Q: What does r2SCAN meta-GGA give for LaRhCN [No. 129]?
A: The real permittivity ε′ at 633 nm is 6.0 and the imaginary part of the dielectric function at 633 nm is 7.1.

Task: estimate the r2SCAN meta-GGA result for Ba2Zn2GeSi [P-6m2].
Answer: real permittivity ε′ at 633 nm 2.9 and imaginary part of the dielectric function at 633 nm 13

Q: What does r2SCAN meta-GGA give for CeAu2Cd intermetallic [No. 225]?
A: The real permittivity ε′ at 633 nm is -5.4 and the imaginary part of the dielectric function at 633 nm is 10.

Task: estimate the r2SCAN meta-GGA result for Ru2CuZn intermetallic [No. 99].
Answer: real permittivity ε′ at 633 nm 2.8 and imaginary part of the dielectric function at 633 nm 39

Q: What does r2SCAN meta-GGA give for Zr3Cu2Ga4 intermetallic [No. 12]?
A: The real permittivity ε′ at 633 nm is 4.9 and the imaginary part of the dielectric function at 633 nm is 16.

Task: estimate the r2SCAN meta-GGA result for CoCuSb2 [P-3m1].
Answer: real permittivity ε′ at 633 nm -5.0 and imaginary part of the dielectric function at 633 nm 21

Task: estimate the r2SCAN meta-GGA result for yttrium iridium silicide (YIr4Si2) [No. 136].
Answer: real permittivity ε′ at 633 nm 8.1 and imaginary part of the dielectric function at 633 nm 22

Q: What does r2SCAN meta-GGA give for Mg2Ag intermetallic [No. 189]?
A: The real permittivity ε′ at 633 nm is -20 and the imaginary part of the dielectric function at 633 nm is 25.

Task: estimate the r2SCAN meta-GGA result for Mg2PdAu5 [Pbam].
Answer: real permittivity ε′ at 633 nm -11 and imaginary part of the dielectric function at 633 nm 11

Task: estimate the r2SCAN meta-GGA result for scandium indium sulfide (Sc2In2S) [No. 166].
Answer: real permittivity ε′ at 633 nm -4.7 and imaginary part of the dielectric function at 633 nm 15

Task: estimate the r2SCAN meta-GGA result for TaVMo6 intermetallic [No. 123].
Answer: real permittivity ε′ at 633 nm -0.21 and imaginary part of the dielectric function at 633 nm 29

Task: estimate the r2SCAN meta-GGA result for Ti8Al2C3N3 [No. 164].
Answer: real permittivity ε′ at 633 nm -2.7 and imaginary part of the dielectric function at 633 nm 27